DFT results

Formula & Symmetry & System & Theory & Remark & Result \\
\hline
β-Ga₂O₃ & C2/m & substitutional Ag impurity at the Ga site, at the Ga site with 6 O neighbors (average distance 2.00 Å), spin moment 0 μB in the +2 charge state and 1 μB in the +1 charge state & r²SCAN & one charge would lose its carrier to a band; the host also self-traps holes; from an extrapolated curve; such barriers missed their lab check, and real ones can be far lower & ΔEb for h⁺ capture (Marcus), initial charge state +1 0.24 eV \\
zinc-blende Si₀.₅Ge₀.₅ & - & substitutional Ga impurity at the Si site complexed with a Si vacancy, chemically ordered alloy, total spin moment of 1 μ_B in the 0 charge state and 0 μ_B in the -1 charge state & r²SCAN & the same atoms are lower as another defect; the spin is unsure; may be a broken-symmetry spin state; such barriers missed their lab check, and real ones can be far lower & ΔEb for h⁺ capture (Marcus), initial charge state -1 0.12 eV \\
beta-Si₃N₄ & P6₃/m & interstitial C, spin magnetic moments of 2 and 1 μB in charge states 0 and -1, respectively & DD-r2SCAN & other motions may carry the capture; such barriers missed their lab check, and real ones can be far lower & Eb (Marcus), electron capture, q = 0 0.89 eV \\
baddeleyite-type HfO₂ & - & substitutional vanadium impurity at the Hf site, spin magnetic moments of 1 and 2 μB in charge states 0 and -1, respectively & HSE06 & the host also self-traps holes; such barriers missed their lab check, and real ones can be far lower & ΔEb for h⁺ capture (Marcus), initial charge state -1 0.40 eV \\
rutile TiO₂ & P4₂/mnm & substitutional Ag impurity at the Ti site, total magnetic moment 0 μB for q = -1 and 1 μB for q = -2, metastable configuration at q = -2 & DD-r2SCAN & the spin is unsure; a lower electronic state was found; depends on the cell's size; such barriers missed their lab check, and real ones can be far lower & Eb (Marcus), electron capture, q = -1 0.39 eV \\
α-quartz SiO₂ & P3₂21 & substitutional Cr impurity at the Si site, spin magnetic moments of 1 and 2 μB in charge states +1 and 0, respectively & DD-r2SCAN & such barriers missed their lab check, and real ones can be far lower & ΔEb for h⁺ capture (Marcus), initial charge state 0 0.20 eV \\
wurtzite AlN & - & interstitial C, total magnetic moment 0 μB for q = +2 and 1 μB for q = +1, metastable configuration at q = +2 & HISS & the carrier changes its orbital on the way; one vibration describes it poorly; such barriers missed their lab check, and real ones can be far lower & ΔEb for h⁺ capture (Marcus), initial charge state +1 0.13 eV \\
diamond cubic Si & - & interstitial Sc, spin magnetic moments of 1 and 2 μB in charge states +2 and +1, respectively & r²SCAN & the spin is unsure; such barriers missed their lab check, and real ones can be far lower & Eb (Marcus), electron capture, q = +2 1.03 eV; ΔEb for h⁺ capture (Marcus), initial charge state +1 0.22 eV \\
4H-SiC & P6₃mc & substitutional Pd impurity at the Si site, hexagonal Si site, spin moment 3 μB in charge state -1 and 2 μB in charge state -2 & r²SCAN & such barriers missed their lab check, and real ones can be far lower & Eb (Marcus), electron capture, q = -1 0.02 eV \\
diamond-cubic Ge & Fd3̄m & Pt substitutional, spin magnetic moments of 0 and 1 μB in charge states 0 and -1, respectively & r²SCAN & the spin is unsure; the carrier changes its orbital on the way; such barriers missed their lab check, and real ones can be far lower & Eb (Marcus), electron capture, q = 0 0.01 eV \\
monoclinic ZrO₂ & - & substitutional Re impurity at the Zr site, spin magnetic moments of 2 and 3 μB in charge states +1 and 0, respectively & HSE06 & a lower electronic state was found; the host also self-traps holes; such barriers missed their lab check, and real ones can be far lower & ΔEb for h⁺ capture (Marcus), initial charge state 0 0.34 eV \\
cubic GaAs & - & Ga vacancy, spin magnetic moments of 1 and 0 μB in charge states -2 and -3, respectively & DD-r2SCAN & from an extrapolated curve; such barriers missed their lab check, and real ones can be far lower & Eb (Marcus), electron capture, q = -2 0.21 eV; ΔEb for h⁺ capture (Marcus), initial charge state -3 0.40 eV \\
HfZrO4 & Pc & interstitial H, net spin 1 μB at charge 0 and 0 μB at charge -1 & DD-r2SCAN & one charge is never the lowest (negative U); a lower electronic state was found; such barriers missed their lab check, and real ones can be far lower & Eb (Marcus), electron capture, q = 0 0.02 eV \\
c-In₂O₃ & - & interstitial O, spin magnetic moments of 1 and 0 μB in charge states -1 and -2, respectively & HISS & one charge is never the lowest (negative U); the host also self-traps holes; such barriers missed their lab check, and real ones can be far lower & ΔEb for h⁺ capture (Marcus), initial charge state -2 0.15 eV \\
wurtzite GaN & P6₃mc & substitutional Mn impurity at the Ga site complexed with a Ga vacancy, spin magnetic moments of 4 and 5 μB in charge states +1 and 0, respectively & r²SCAN & the spin is unsure; a lower electronic state was found; such barriers missed their lab check, and real ones can be far lower & Eb (Marcus), electron capture, q = +1 0.23 eV; hole capture barrier Eb (classical, CCD, initial charge state q = 0) 0.08 eV; ΔEb for h⁺ capture (Marcus), initial charge state 0 0.05 eV \\
InGaZnO₄ & P2/m & substitutional Au impurity at the Ga site, ordered-cation model, N↑ − N↓ equivalent to 0 μB at q = 0 and 1 μB at q = -1 & r²SCAN & from an extrapolated curve; such barriers missed their lab check, and real ones can be far lower & Eb (Marcus), electron capture, q = 0 0.20 eV; ΔEb for h⁺ capture (Marcus), initial charge state -1 0.09 eV \\
α-Al₂O₃ & R3̄c & substitutional Fe impurity at the Al site, spin magnetic moments of 5 and 4 μB in charge states 0 and -1, respectively & r²SCAN & such barriers missed their lab check, and real ones can be far lower & Eb (Marcus), electron capture, q = 0 1.30 eV; hole capture barrier Eb (classical, CCD, initial charge state q = -1) 1.83 eV; ΔEb for h⁺ capture (Marcus), initial charge state -1 1.65 eV \\
A-type La₂O₃ & - & substitutional Zn impurity at the La site, spin magnetic moments of 1 and 0 μB in charge states -2 and -3, respectively & DD-r2SCAN & one charge is never the lowest (negative U); the host also self-traps holes; such barriers missed their lab check, and real ones can be far lower & ΔEb for h⁺ capture (Marcus), initial charge state -3 2.12 eV \\